Q: What does PET-OMAD-S (machine-learned potential) give for In5P2As3 in I-4m2?
A: The shear modulus (Hill average) is 26.85 GPa, the Young's modulus (Hill average) is 69.60 GPa, the elastic constant C11 is 99.62 GPa, the elastic constant C12 is 25.56 GPa, the elastic constant C13 is 45.63 GPa and the elastic constant C33 is 79.49 GPa.

Q: What does PBEsol+DMFT give for Nb2VAu2 in I4/mmm?
A: The largest lasting moment of a d shell in the paramagnet is 0.223 μB, the largest instantaneous moment of a d shell is 1.814 μB and the mass enhancement of the quasiparticles is 1.166.

Q: What does rev-vdW-DF2 give for r-boron nitride in R3m (under biaxial strain of +1% in the (0001) plane)?
A: The lowest optical phonon at the zone centre (negative if imaginary) is 745.7 cm⁻¹.

Task: estimate the PBEsol result for Co10SiGe in C2/m (remark: doubtful: it relaxed to a cell whose proportions differ from the given one's by over 8%).
Answer: volume 10.5 Å³/atom

Q: What does PET-MAD-S 1.6 (machine-learned potential) give for CsKSeS in P3m1?
A: The energy of formation is -1.14 eV/atom.

Task: estimate the MS-B86bl result for RbZnSbCl6 in P312.
Answer: energy of formation -1.12 eV/atom

Task: estimate the r2SCAN result for Cs2ZrBr5Cl in Cm.
Answer: static permittivity 7.7

Q: What does MS2 give for Co2Zn2Si in P-3m1?
A: The volume is 12.5 Å³/atom.

Task: estimate the TM result for La3CuN in P4/mmm.
Answer: computed band gap 0.00 eV

Task: estimate the PBEsol result for Ba2TaVN6 in Amm2.
Answer: volume 16.3 Å³/atom

Q: What does PBEsol+DMFT give for Mn2OsC6As6 in P-31m?
A: The computed band gap is 0.28 eV.

Q: What does MS-PBEl give for FeRh2In in Fm-3m?
A: The density of states within about 0.2 eV of the Fermi level is 0.968 states/eV per atom, the mean Fermi velocity is 1.758 10⁵ m/s, the spin polarisation near the Fermi level is -76.30 % and the largest spin moment on one atom is 3.363 μB.

Q: What does r2SCAN give for In7PAs6 in R3m (+2% strain applied along the [11-20] axis)?
A: The lattice constant a is 4.298 Å, the lattice constant c is 73.42 Å, the density is 5.375 g/cm³, the mean distance to the nearest neighbour is 2.626 Å, the shortest distance from In to its first shell of neighbours is 2.565 Å and the longest distance from In to its first shell of neighbours is 2.653 Å.

Q: What does LDA give for Ag2ZrTeO6 in R3 (remark: doubtful: it includes the strain energy of another functional's geometry)?
A: The energy of formation is -1.65 eV/atom.

Task: estimate the r2SCAN+D3(BJ) result for TiZrSSe3 in P3m1.
Answer: density 4.885 g/cm³, mean distance to the nearest neighbour 2.597 Å, lattice constant a 3.558 Å, lattice constant c 12.65 Å and mean distance from the Zr site to its 6 nearest neighbours 2.672 Å

Q: What does MACE-MPA-0 (machine-learned potential) give for BeCd3O4 in I-42m?
A: The elastic constant C44 is 45.15 GPa, the Poisson's ratio (Hill average) is 0.364, the longitudinal speed of sound in a polycrystal is 5.048 km/s, the transverse speed of sound in a polycrystal is 2.333 km/s and the elastic Debye temperature is 327.4 K.

Q: What does SG4 give for LaCo2B2 in I4/mmm (P = 6 GPa)?
A: The resistivity times mean free path, ρλ (along c) is 9.171 10⁻¹⁶ Ω m².

Q: What does rVV10 give for CaAgSI in R-3m?
A: The mean electron mass is 0.32 m_e.

Task: estimate the r2SCAN result for BaMoO4 (barium molybdate) in Cmcm.
Answer: lowest optical phonon at the zone centre (negative if imaginary) 20.63 cm⁻¹

Task: estimate the MACE-MPA-0 (machine-learned potential) result for MgPbSn4Se3S3 in P2/m (remark: doubtful: the cell and its end members may not have kept one structure).
Answer: energy of mixing from MgPbSn4Se6 and MgPbSn4S6 in the P2/m structure 3.551 meV/atom

Q: What does r2SCAN give for CoNi4 in Immm?
A: The density is 9.247 g/cm³, the mean distance to the nearest neighbour is 2.442 Å, the lattice constant a is 2.446 Å, the lattice constant b is 3.522 Å, the lattice constant c is 12.25 Å and the mean distance from the Co site to its 12 nearest neighbours is 2.460 Å.

Q: What does PBEsol give for Mg6S2Te3Se in P1?
A: The bulk modulus is 44 GPa.

Q: What does TASK give for LiCuGa2Se4 in I-4?
A: The mean electron mass is 0.22 m_e.

Task: estimate the PBEsol result for Mg2SiGeAs4 in I-4 (remark: doubtful).
Answer: mean electronic relative permittivity 11.20 and long-wavelength refractive index (mean over directions) 3.347